Calculated properties

## monoclinic ordered AlP0.625Sb0.375 (space group No. 6)
optB86b-vdW results
calculated band gap: 0.49 eV

## Sc2SiGeO7 (space group Cm)
MN12-SX results
calculated band gap: 6.67 eV

## Cs2Ge2TeSeS4 (space group P1)
DD-RSH-CAM results
calculated band gap: 3.41 eV

## 2H-tantalum diselenide, +1.6% axial strain in the [1-100] direction
rVV10 results
calculated band gap: 0.00 eV
experiment: unstrained TaSe2 (2H, P63/mmc): band gap = 0 eV (a metal, no gap)

## triclinic OsSi4P4 (space group No. 1), +3% [010] uniaxial strain, lateral dimensions fixed
HSE06 results
calculated band gap: 2.18 eV

## Nb3CN2 (space group Amm2)
TM results
calculated band gap: 0.00 eV

## trigonal ZrHfGeS6 (space group No. 156)
revM06 results
calculated band gap: 2.66 eV

## trigonal PNS (space group No. 145)
TM results
calculated band gap: 2.65 eV

## trigonal MgZn2Te3 (space group No. 156)
HSE06 results
calculated band gap: 2.24 eV

## rhombohedral TeSe2 (space group No. 166)
optB88-vdW results
calculated band gap: 0.00 eV

## trigonal BaLuO6Br (space group No. 149), P = 9 GPa
r²SCAN results
remark: doubtful: two programs disagree under PBEsol
calculated band gap: 1.78 eV

## orthorhombic ordered KTa0.5Nb0.5O3 (space group No. 44), +1% (010) biaxial strain
N12 results
calculated band gap: 2.24 eV
experiment: unstrained KTa0.5Nb0.5O3 (alloy): band gap = 3.6 eV

## 2H-tungsten diselenide
GW (G0W0@r2SCAN) results
calculated band gap: 1.41 eV
experiment: band gap = 1.2 eV (2H, bulk, indirect)

## BeZnS2 (space group P-4m2), -1.5% uniaxial strain along [001]
optB88-vdW results
calculated band gap: 3.24 eV

## orthorhombic ordered HgSe0.75S0.25 (space group No. 38), P = 2 GPa
HSEsol results
calculated band gap: 0.00 eV

## rhombohedral strontium dithionate (SrS2O6) (space group No. 146)
HSE06+D3 results
calculated band gap: 7.05 eV